Computed values

r2SCAN run on ordered Hf0.625Zr0.375 (Pmm2) finished: product of resistivity and electron mean free path along the least favourable axis = 20.1 ×10⁻¹⁶ Ω m²
r2SCAN shifted to the HSE06 gap+SOC run on Ca4BiAsBr2 (P2/m) finished: refractive index for 589 nm light polarised parallel to the b-axis = 2.77, refractive index nearly perpendicular to (100) at a wavelength of 589 nm = 2.78, index of refraction at 589 nm for light polarized 4° from the c-axis = 3.06
r2SCAN run on Ba3SrNi (Pm-3m) finished: abs. cross section per particle volume (small sphere in water, 400–700 nm) = 39 μm²/μm³, abs. cross section per particle volume (small sphere in water, 700–1350 nm) = 8.0 μm²/μm³
r2SCAN run on LaPd2ZnAl (I-4m2) (remark: metallic, and in good metals electrons carry most of the heat) finished: bulk-to-shear modulus ratio = 6.48, speed of sound (longitudinal) = 3.99 km/s, transverse sound velocity = 1.43 km/s, mean sound speed = 1.62 km/s, θ_Debye = 179 K, theoretical minimum κ_L = 0.52 W/mK
r2SCAN run on SrNi2Zn (R-3m) finished: abs. cross section per particle volume (small sphere in water, 400–700 nm) = 20 μm²/μm³, abs. cross section per particle volume (small sphere in water, 700–1350 nm) = 7.1 μm²/μm³
r2SCAN+U+rVV10 run on K2CrBr4 (P4/mmm) finished: Néel temperature = 25 K, T_MF = 72 K, asymptotic Curie temperature = -73 K, bandwidth of the spin-wave dispersion = 9.3 meV, spin-wave velocity v_sw (maximum) = 5.7 km/s, minimum spin-wave velocity = 2.0 km/s
r2SCAN+U run on Cs3Rb2PuO6 (C2/m) finished: volume per atom = 22.0 Å3/atom
r2SCAN run on Y4Ag3In2 (C2/m) finished: product of resistivity and electron mean free path along the least favourable axis = 33.3 ×10⁻¹⁶ Ω m²